silicon dioxide (P2_1/c, #14), ε_biax = -2.4% in the (001) plane by PET-OMAD-S (machine-learned potential) -> elastic strain energy 1.909 meV/atom, average in-plane normal stress (+ tensile, − compressive) -0.853 GPa
CoTa2 (I4/mcm, #140), +2% biaxial strain parallel to (110), zero out-of-plane strain by r²SCAN -> elastic strain energy 18.98 meV/atom, average in-plane normal stress (+ tensile, − compressive) 9.343 GPa